Q: What does mBEEF give for NiPtSi [P4/nmm]?
A: The average DOS within approximately ±0.4 eV of the Fermi level is 0.166 states/eV per atom.

Task: estimate the r2SCAN result for NbC [P-6m2].
Answer: density ρ 7.512 g/cm3, average distance from each atom to its closest neighbor 2.273 Å, lattice parameter a 3.057 Å, length of lattice vector c 2.865 Å and average distance between Nb and its 6 nearest neighbours 2.273 Å
In the lab, NbC (cubic, Fm-3m) shows a density of 7.82 g/cm³ (298 K).

Task: estimate the AM05 result for SrRhNiBiSb [Pma2] (2/2 SL) (remark: doubtful: it includes the strain energy of another functional's geometry).
Answer: E_f -0.44 eV per atom

Q: What does r2SCAN give for TiPd2 [I4/mmm]?
A: The E_f is -0.66 eV per atom.

Task: estimate the HISS result for LaAmI6 [P-3] (2/2 SL).
Answer: magnetic moment per atom 0.75 μ_B/atom

Task: estimate the r2SCAN result for CdRu2P [Cmcm].
Answer: average DOS within approximately ±0.4 eV of the Fermi level 0.624 states/eV per atom

Q: What does SevenNet-0 (machine-learned potential) give for ZrTiGaC [Pm] (1/1 SL)?
A: The E_f is -0.75 eV per atom.

Q: What does PBEsol give for BaSrCd2Sb4 [P4mm] (3/3 SL)?
A: The theoretical bandgap is 0.00 eV.